Computed values

compound	symmetry	method	intraband plasma frequency [eV]	Fermi velocity v<sub>F</sub> (rms) [×10⁵ m/s]	ρλ [×10⁻¹⁶ Ω m²]	ħω_p,min [eV]	max. plasma freq. [eV]	figure of merit ρλ along the optimal transport axis [×10⁻¹⁶ Ω m²]
Fe<sub>6</sub>CN	R-3	r²SCAN	3.60	2.72	11.2	3.57	3.65	11.2